Task: estimate the r2SCAN meta-GGA result for Sr2SeF2 [I4/mmm] (remark: doubtful).
Answer: harmonic mean of the directional hole effective masses 0.887 mₑ

Q: What does r2SCAN meta-GGA give for ScAl5N6 [P3m1, trigonal]?
A: The harmonic mean of the directional hole effective masses is 1.415 mₑ.

Task: estimate the DFT (PBEsol) result for ZnAlAsS [R3m, rhombohedral].
Answer: harmonic mean of the directional hole effective masses 0.265 mₑ, Voigt–Reuss–Hill shear modulus 36.88 GPa, Young's modulus (Voigt–Reuss–Hill average) 94.65 GPa, C11 129.0 GPa and C12 47.28 GPa

Q: What does HLE17 give for SnGeTi2O6 [Pm, monoclinic]?
A: The harmonic mean of the directional hole effective masses is 2.333 mₑ.

Task: estimate the r2SCAN meta-GGA result for LaTeO3F [P-1, triclinic].
Answer: harmonic mean of the directional hole effective masses 1.796 mₑ and frequency of the highest optical mode at Γ in the computed cell 787.1 cm⁻¹

Q: What does DFT-LDA give for RbClF [I4/mmm, tetragonal]?
A: The harmonic mean of the directional hole effective masses is 2.843 mₑ.

Task: estimate the AK13 result for Ba2MgBi2 [Cmc2_1, orthorhombic].
Answer: harmonic mean of the directional hole effective masses 0.405 mₑ

Task: estimate the r2SCAN meta-GGA result for CsRbHgO2 [I4mm, tetragonal] (remark: doubtful).
Answer: harmonic mean of the directional hole effective masses 1.877 mₑ

Task: estimate the r2SCAN meta-GGA result for MgNb2O6 [Amm2] (remark: doubtful).
Answer: harmonic mean of the directional hole effective masses 2.521 mₑ

Task: estimate the DFT-LDA result for KMg2Cd2P3 [R-3m, rhombohedral].
Answer: harmonic mean of the directional hole effective masses 0.139 mₑ

Q: What does r2SCAN meta-GGA give for ordered In0.4Ga0.6N [Imm2, orthorhombic]?
A: The harmonic mean of the directional hole effective masses is 0.921 mₑ, the Voigt–Reuss–Hill shear modulus is 83.35 GPa, the Young's modulus (Voigt–Reuss–Hill average) is 214.6 GPa, the polycrystalline Poisson's ratio ν (Hill average) is 0.287 and the empirical-model Hv is 12.59 GPa.

Q: What does r2SCAN+D3(BJ) give for CaAl2Se4 [I-4, tetragonal]?
A: The harmonic mean of the directional hole effective masses is 1.230 mₑ.

Task: estimate the DFT (PBEsol) result for MgCdZn3Te5 [Imm2, orthorhombic].
Answer: harmonic mean of the directional hole effective masses 0.243 mₑ, Voigt–Reuss–Hill shear modulus 18.09 GPa, Young's modulus (Voigt–Reuss–Hill average) 47.88 GPa, polycrystalline Poisson's ratio ν (Hill average) 0.323 and v_L (polycrystal) 3.598 km/s

Q: What does rVV10 give for Sn4S2TeSe [Pm, monoclinic]?
A: The harmonic mean of the directional hole effective masses is 0.302 mₑ, the Voigt–Reuss–Hill shear modulus is 15.59 GPa, the Young's modulus (Voigt–Reuss–Hill average) is 39.32 GPa, the frequency of the highest optical mode at Γ in the computed cell is 242.4 cm⁻¹, the mixing energy relative to Sn2STe and Sn2SSe in the Pmn21 structure is 6.454 meV/atom and the polycrystalline Poisson's ratio ν (Hill average) is 0.261.

Task: estimate the r2SCAN meta-GGA result for NaAgCdGeSe4 [I-4, tetragonal] (remark: doubtful).
Answer: harmonic mean of the directional hole effective masses 0.379 mₑ

Task: estimate the SCAN result for MgSbS2Cl [C2/m, monoclinic].
Answer: harmonic mean of the directional hole effective masses 1.842 mₑ